Cl2 adsorbed on bare NiSi(010), in the setting Pnma, whose b is the shortest axis, coverage 0.89 per nm², reacted: split into 2 × Cl (on Si), 1 Cl-Cl bond opened | RPBE (remark: the thin slab distorts; the surface is metastable, as it has a lower form) | shortest bond from adsorbate Cl to surface Si: 2.12 Å
atomic Cl adsorbed on Si-terminated CoSi2(111) precovered with 8.1 Cl per nm², periodic surface cell of 1.12 square nanometres | rev-vdW-DF2 (remark: the surface itself rearranges) | shortest bond from adsorbate Cl to surface Si: 2.14 Å | shortest bond from adsorbate Cl to surface Co: 2.27 Å